Simulation summary

Formula, Symmetry, Functional, Remark, Electron band mass [m0]
Zn₄Mg₃O₇, No. 160, r2SCAN meta-GGA, -, 0.29
B₃PAsSb, No. 44, OFR2, -, 0.34
B₄NP₃, No. 156, HSE06 hybrid DFT, doubtful, 0.37
ZnPb3S4, C2/m, PBEsol+U, -, 0.22
Au₂Na₄PSb, No. 38, MS1, doubtful, 0.15
BaMg3Se4, P63/mmc, r2SCAN meta-GGA, -, 0.92
NbGaBa₂O₆, No. 225, rMGGAC, doubtful, 1.68
Zn₂Be₂Se₃S, No. 8, DFT (PBEsol), doubtful, 0.51
ScZnRhO4, Imma, LDA+U, -, 0.59
AgLaSr₂F₈, No. 139, DFT (PBEsol), -, 0.62
ZnCdMg₂O₄, No. 160, r2SCAN meta-GGA, -, 0.30
ZrSnSiGeO₇, No. 1, TASK, doubtful, 1.68